With r2SCAN+D3, we obtain for non-crystalline GaAs4Se5 (remark: a learned potential made the glass) an energy of formation (E_form) of -0.138 eV atom⁻¹.

With DFT-r2SCAN, we obtain for non-crystalline Si–La–Al–O–N (16.1 at.% Si, 11.8 at.% La, 11.4 at.% Al, 48.6 at.% O and 12.2 at.% N) (remark: a learned potential made the glass) an energy of formation (E_form) of -2.834 eV atom⁻¹.

Calculations on non-crystalline GeAsS (atomic ratio Ge:As:S = 25:9:66) with r2SCAN+D3 (remark: a learned potential made the glass) yield an energy of formation (E_form) of -0.225 eV atom⁻¹.

With r2SCAN+D3, we obtain for non-crystalline GeSiSeS (atomic ratio Ge:Si:Se:S = 22:19:29.5:29.5) (remark: a learned potential made the glass) an energy of formation (E_form) of -0.362 eV atom⁻¹.

Calculations on non-crystalline Si–Al–Y–O (17.7 at.% Si, 14.8 at.% Al, 4 at.% Y and 63.5 at.% O) with DFT-r2SCAN (remark: a learned potential made the glass) yield an energy of formation (E_form) of -3.081 eV atom⁻¹.

Calculations on amorphous As27Ge18S55 with r2SCAN+D3 (remark: a learned potential made the glass) yield an energy of formation (E_form) of -0.158 eV atom⁻¹.

Calculations on non-crystalline GeTeSe (atomic ratio Ge:Te:Se = 24:45.6:30.4) with r2SCAN+D3 (remark: a learned potential made the glass) yield an energy of formation (E_form) of -0.0356 eV atom⁻¹.

Calculations on amorphous Si71Al29 oxide with DFT-r2SCAN (remark: a learned potential made the glass) yield an energy of formation (E_form) of -2.949 eV atom⁻¹.